DFT results

A surface Ti atom (bonded to 5 N, and to Br of the adsorbate; 0.1 Å below the adsorbate-free surface's top heavy atom; one of 3 alike) beside reacted SiBr4 (split into Br3Si (on Ti) and Br (on Ti)) on bare TiN (100) substrate (coverage 0.86 per nm²) was studied in r2SCAN ΔSCF on r2SCAN+rVV10 geometries (remark: its lab check passed, but had no case like this; other products may be lower), where its Ti 2p3/2 binding energy shift relative to the substrate peak equals 0.23 eV, its initial-state term of ΔE_B(Ti 2p3/2) relative to the substrate line equals 0.34 eV and its final-state contribution to the Ti 2p3/2 core-level shift relative to the substrate peak equals -0.11 eV.